DFT results

At the r2SCAN level, AuPt₂Ni₂Sc [No. 44] ((001) in-plane biaxial strain of +0.8%) shows a longest Sc bond length in the first coordination shell of 3.141 Å and a (001) out-of-plane strain of -0.820 %.
At the PBEsol level, Au₅VAs [No. 123] (remark: not the ground state) shows a second-order elastic constant C44 of 38.31 GPa, a Voigt-Reuss-Hill Poisson ratio ν_VRH of 0.396, a longitudinal wave velocity of the polycrystalline aggregate of 3.412 km/s, a v_t (polycrystal) of 1.416 km/s and a Debye temperature derived from elastic moduli of 182.2 K.